compound & symmetry & theory & remark & ratio of bulk modulus to shear modulus & v$_{l}$ [km/s] & transverse acoustic velocity [km/s] & mean sound speed [km/s] & T$_{D}$ [K] & minimum lattice thermal conductivity [W m⁻¹ K⁻¹] \\
\hline
CaIn$_{4}$SnSe$_{8}$ & R3m, no. 160 & r2SCAN+rVV10 & metallic, and in good metals electrons carry most of the heat & 7.40 & 3.45 & 1.17 & 1.33 & 130 & 0.35 \\
Ta4Nb2W3 & P-3m1 & r2SCAN & metallic, and in good metals electrons carry most of the heat & 3.62 & 4.48 & 2.01 & 2.27 & 262 & 0.71 \\